DFT results

Within DFT-LDA, an isolated sheet of beta-H₂NiO₂ (2-layer) is found to have a cleavage energy of 1.1 J m⁻².